First-principles data

Compound, Symmetry, System, Functional, Remark, Result
bare Ru(0001), -, "Cl atom (in Cl3Mo; bonded to Mo, and to 2 Ru of the surface) of the adsorbed product of the step MoCl4* → MoCl3* + Cl* (earlier: MoCl5 dissociates at its bond to Cl), coverage 0.99 per nm²", r2SCAN+rVV10, the product may have lower forms, bond length Cl-Mo 2.58 Å; shortest bond length Cl-Ru (to the surface) 2.46 Å; longest bond length Cl-Ru (to the surface) 2.72 Å; height above the adsorbate-free surface's top heavy atom 2.3 Å
H diffusing outward at the Si-terminated (112) surface of WSi2 (tetragonal), -, "the most weakly bound atom of an adsorbed layer of 9.7 H atoms/nm² (8 per cell), with the others left on the surface, from its most stable site up to 2.15 Å deep to that on the surface, no tunneling", r2SCAN+rVV10 + harmonic transition-state theory on rescaled rev-vdW-DF2 geometries and vibrations, not checked against measurements, log10 of the rate constant in s⁻¹ (200 °C) 8.0; log10 of the rate constant in s⁻¹ (300 °C) 8.9; log10 of the rate constant in s⁻¹ (400 °C) 9.5
monoclinic ZrO2, P21/c, "interstitial C, charge +1, spin 1/2, about C1 symmetry, nucleus: O with 1 C at 1.40 Å and 3 Zr at 2.18 to 2.35 Å, 1.4 Å from the atom with the most spin", PBEsol on HSE06 geometries, this charge is never the stable one, isotropic ¹⁷O hyperfine coupling a -5.33 MHz; axial ¹⁷O hyperfine coupling b (A∥ = a + 2b) -13.9 MHz; quadrupole coupling eQVzz/h of ¹⁷O -6.17 MHz; net spin on the atom (in its Voronoi cell) 0.090 electrons
"InGaZnO4 (amorphous, low density, 5.24 g/cm³)", -, "O atom (bonded to 3 Ga at 1.84 to 1.94 Å), pristine structure from quench run 2", LAK on r2SCAN geometries, such values missed their lab check; a learned potential made the glass, quadrupole coupling C_Q of ¹⁷O 3.83 MHz
tungsten carbide WC, "P-6m2, no. 187", "unsupported Ø 1.09 nm nanowire with [2-1-10] axial orientation, made, longitudinal transport at 300 K, one 26-atom W13C13 unit per period", RPBE on rescaled r2SCAN geometries, "not checked against measurements; functionals differ widely on its moments; its moments gain little, and may vanish with more k-points; another spin state competes", ballistic conductance 7.65 G₀; ballistic conductance per cross-sectional area 0.628 ×10¹⁵ S/m²; ratio to the bulk's ballistic conductance per area 2.28; ratio to the bulk's conductivity (at the same constant relaxation time) 1.93; share of the ballistic conductance in the majority spin channel 51 %
CH2OH on Co/Si-terminated CoSi2(110), -, -, rev-vdW-DF2, -, net Bader charge on the adsorbate -0.75 e; work function change on adsorption (one adsorbate per 1.21 nm²) -0.37 eV; highest harmonic wavenumber of the adsorbate 3243 cm-1
clean α-Al2O3(0001) surface, -, "surface Al atom (bonded to 3 O, and to Cl of the adsorbate; 0.5 Å above the adsorbate-free surface's top heavy atom) beside the adsorbed product of the step HfCl4 → HfCl3* + Cl*, adsorbed at an areal density of 0.73/nm²", r2SCAN ΔSCF on r2SCAN+rVV10 geometries, "its lab check passed, but had no case like this; its calibration, in a metal, may not carry over; the product may have lower forms", "core-level Al 2p3/2 binding energy (from the vacuum level of the adsorbate-free surface, calibrated to one measured line) 77.81 eV"
a-SiO2 (4.1 OH/nm²), -, "reaction O-H* + MoO2Br2 → O-MoO2Br* + HBr at a full inhibitor layer of bis(dimethylamino)dimethylsilane (bound by SiMe2(NMe2)2 + H* → SiC4H12N* + C2H7N; 2.1 per nm²), less one molecule per cell,, 1.45 nm² slab cell, gas phase at 10 Pa", transition-state theory on optB88-vdW//r2SCAN+rVV10, not checked against measurements; a higher saddle may lie on the way; an unconfirmed saddle; one patch of a glass that a learned potential made; the reference layer relaxed to a lower form; the slab has a lower form; with estimated vibrations, "log10 of the net rate per site in s⁻¹, ignoring competing reactions (250 °C) -0.1; log10 of the net rate per site in s⁻¹, ignoring competing reactions (400 °C) -0.4; log10 of the net rate per site in s⁻¹, ignoring competing reactions (550 °C) -0.5"
reaction Ir(acac)3* + O* → Ir(CH3C(O)CC(CH3)O)(acac)2* + OH* on Ir(111) precovered with 5.0 O per nm², -, "1.61 nm² cell, acac: acetylacetonate", optB88-vdW//rev-vdW-DF2, "the same calculation in rev-vdW-DF2 missed its lab check on clean surfaces' barriers; the barrier may be too high, as the path starts above the reactants' lowest state", activation barrier from the separately adsorbed reactants 0.85 eV
In–P bond cleavage in In(OH)2(H2O)-PH2 (InP cluster model) by acetic acid in aqueous solution, -, "pathway with the entering group first bound to the metal, at 1 M etchant with 3 more explicit waters", r2SCAN-D4/SMD//B3LYP-D4, "this method missed its lab check; the change with temperature is unreliable; the metal has fewer neighbors than in many solids, so may react far more easily than its film; the metal may hold too few waters; ωB97M-V's barriers on metals are below measured ones", "log10 of the Eyring rate per bond in s⁻¹ (80 °C, 1 mol/L of etchant) 0.1"
clean Cu(111) surface, -, "tricarbonyl(trimethylenemethane)ruthenium adsorbed on a full inhibitor layer of butanethiol (bound by BuSH → C4H9S* + ½ H2; 6.1 per nm²), less one molecule per cell,, 1.48 nm² supercell", transition-state theory on optB88-vdW//r2SCAN+rVV10, not checked against measurements; with estimated vibrations, log10 of the rate constant of molecular desorption in s⁻¹ (150 °C) 9.8; log10 of the rate constant of molecular desorption in s⁻¹ (250 °C) 11.3; log10 of the rate constant of molecular desorption in s⁻¹ (350 °C) 12.3
surface reaction RhH(CO)2* + H* ⟶ Rh(CO)2* + H2* on the Al/Rh-terminated RhAl(110) slab, -, -, rev-vdW-DF2, -, Rh-H distance in the transition state (breaking bond) 2.83 Å; H-H distance in the transition state (forming bond) 0.77 Å; magnitude of the transition state's imaginary frequency (rigid slab) 460 cm-1; net Bader charge on the adsorbate in the transition state -0.43 e; zero-point correction to the forward barrier -0.01 eV
the reaction SiHF2* → SiHF* + F* on Si-terminated IrSi(011) (axes b < a < c), -, -, harmonic transition-state theory on rev-vdW-DF2, "this method missed its lab check on barriers; the saddle has no imaginary mode on a rigid slab; the barrier may be far too high, as the path may not begin at the reactant's lowest pose", "log10 of the forward rate constant in s⁻¹ (200 °C) 8.8; log10 of the forward rate constant in s⁻¹ (300 °C) 9.5; log10 of the forward rate constant in s⁻¹ (400 °C) 9.9; log10 of the backward rate constant in s⁻¹ (300 °C, per site at unit coverages) 7.4"
amorphous 1:1:2 indium-gallium-zinc oxide, -, "O atom (bonded to 2 In, 1 Ga and 1 Zn at 1.86 to 2.23 Å), pristine structure from quench run 2", HSE06 on r2SCAN geometries, such values missed their lab check; a learned potential made the glass, quadrupole coupling C_Q of ¹⁷O 3.03 MHz
lanthanum rhodium germanide LaRh2Ge2, "I4/mmm, no. 139", crystal structure from r2SCAN, r²SCAN, -, mean Fermi velocity 5.47 ×10⁵ m/s
NiAl, Pm-3m, "N trapped at a vacancy of Al, N next to 2 Ni and 3 Al, one Ni atom moved from its own site to a site of Al, including the vacancy's formation, N taken from NH3 with release of H2, removed Al referred to the pure element", PBEsol on rescaled r2SCAN geometries, not checked against measurements, solution energy (without zero-point energy) 3.64 eV; solution energy (with zero-point energy from r2SCAN) 3.23 eV